Computed values

Formula, Case, Theory, Remark, Result
H3PO4-aided B-O hydrolysis step in the aqueous etching of borosilicate glass (cluster model B(OH)F-OSi(OH)3), "associative attack at 1 molar etchant, with 3 more water molecules included explicitly", ωB97M-V/SMD//B3LYP-D4, "this method missed its lab check; no saddle was found, so a constrained structure stands in for it", ΔE_elec of TS4 (B–O cleavage) vs. separated reactants -34.9 kJ mol⁻¹
Si-Si cleavage by HF2⁻(aq) in SiGe modeled as the SiF3-Si(SiH3)(GeH3)2 cluster, "associative attack at 1 molar etchant, with 3 more water molecules included explicitly", ωB97M-V/SMD//B3LYP-D4, this method missed its lab check, electronic energy of the fourth transition state relative to the separated reactants (Si-O forms and H transfer) -56.8 kJ/mol; electronic energy of the fourth intermediate relative to the separated reactants (with the bond broken and a new group on the center) -85.2 kJ/mol; electronic energy of the fifth transition state relative to the separated reactants (2 H transfers) -42.0 kJ/mol; ΔE_elec of the product complex vs. separated reactants -213.0 kJ mol⁻¹